DFT results

GeMnTa [P-62m, no. 189] by HSE12s -> electronic DOS in a window of about ±0.2 eV centered on the Fermi energy 0.314 states/eV per atom, spin polarization near the Fermi level 55.20 %, maximum site-projected spin moment 3.827 μB
Nb8Ir [I4/mmm] by r2SCAN+SOC -> E_form -0.21 eV/atom
BrCa2FeO3 [P4/nmm, no. 129], sheet, 2-layer by r2SCAN+D3(BJ) (remark: not the ground state) -> average nearest-neighbor distance 2.188 Å, out-of-plane distance between the outermost atoms 26.71 Å, average layer-to-layer distance 14.70 Å
(11-20) Cd2S3TeZn2 surface [R3m, no. 160], 10.1 Å thick film by PBEsol -> ionization potential (IP) 5.32 eV
Nb3Rh7 [C2/m, no. 12] by OFR2 (remark: doubtful: it includes the strain energy of another functional's geometry) -> E_form -0.50 eV/atom
As4CaY2Zr [P2/m, no. 10], Se_As center (next to 1 Ca, 3 Y and 2 Zr), 1 of 16 replaced by r2SCAN -> a-axis length 6.993 Å, unit cell dimension b 4.063 Å, c-axis length 7.065 Å, average distance from the dopant site to its 6 nearest neighbors 2.931 Å, change in average atomic volume 0.087 %
Ge2O3 [R-3, no. 148] by r2SCAN+rVV10 -> reciprocal of the direction-averaged inverse hole effective mass 0.676 m0, median optical transition energy 8.053 eV
(110) O7Sr2Ta2 surface [C2/m, no. 12], 5.6 Å thick film by HSE12s+SOC -> conduction band minimum below the vacuum level 2.21 eV
(100) HgNaPS4 surface [I-4, no. 82], 15.9 Å thick film by HISS (remark: doubtful: the cells may differ in a second way, such as a distortion that only some of them made, so their differences needn't come from the stated change) -> calculated direct band gap 3.911 eV
AgCu2Se4Sn [I-42m, no. 121], neutral Sn_Se center, 32-atom supercell, elemental reference states by r2SCAN -> ΔE_f 1.08 eV
ordered Ga0.875Al0.125Sb [Pmm2, no. 25], neutral Al_Ga center (site 2 of 5), 32-atom supercell, elemental reference states by PBEsol -> ΔE_f 0.01 eV
BaO14P4V2 [P-1, no. 2] by HSE06 -> calculated E_LUMO − E_HOMO 3.224 eV, maximum site-projected spin moment 1.655 μB